Q: What does optB88-vdW give for W3Te5S in Cm?
A: The formation energy is -0.19 eV per atom.

Q: What does r²SCAN+D3(BJ) give for Ti2Ga3B in Imm2, no. 44?
A: The formation energy is -0.25 eV per atom.

Task: estimate the OFR2 result for Pt3PdSi2 in C222, no. 21.
Answer: formation energy -0.70 eV per atom

Task: estimate the HSE06 result for HfSn2O6 in P-31m, no. 162.
Answer: formation energy -2.24 eV per atom